Cu₃Fe(PO₄)₄ [Pm] by r²SCAN+U -> crystallographic density Dx 3.50 g/cm³
IrPdAl₂ [P4/mmm] by r²SCAN (remark: elastically unstable) -> crystallographic density Dx 10.6 g/cm³
CuAu₃Zn₂ [Cmmm] by r²SCAN -> crystallographic density Dx 14.3 g/cm³
Ba₂GeTeSe₅ [Cmc2₁] by r²SCAN+rVV10 -> crystallographic density Dx 5.35 g/cm³
BaLaFeTiO6 [F-43m] by r²SCAN+U -> crystallographic density Dx 6.34 g/cm³
CeAg₂In Heusler compound by r²SCAN -> crystallographic density Dx 8.60 g/cm³
SnMoF₅ [C2/c] by r²SCAN+U -> crystallographic density Dx 4.83 g/cm³
LiSrWF₈ [I-4] by r²SCAN+U -> crystallographic density Dx 4.94 g/cm³
Ba₃NbP₄ [Pnma] by r²SCAN+rVV10 -> crystallographic density Dx 4.53 g/cm³
Zr6SiTe2 [P-62m] by r²SCAN -> crystallographic density Dx 7.11 g/cm³
NaU(SO₄)₂·H₂O [P3₂21] by r²SCAN+U -> crystallographic density Dx 4.21 g/cm³
ZrPt2Zn [Fm-3m] by r²SCAN -> crystallographic density Dx 13.7 g/cm³
V₁₂PtAl₃ [Pmmm] by r²SCAN -> crystallographic density Dx 6.72 g/cm³
VCr₃As₄ [P2/m] by r²SCAN -> crystallographic density Dx 6.28 g/cm³
Ag₆(PF₆)F₆ [R-3] by r²SCAN (remark: elastically unstable) -> crystallographic density Dx 5.16 g/cm³
SrGa₂O(BO₃)₂ [R32] by r²SCAN -> crystallographic density Dx 3.41 g/cm³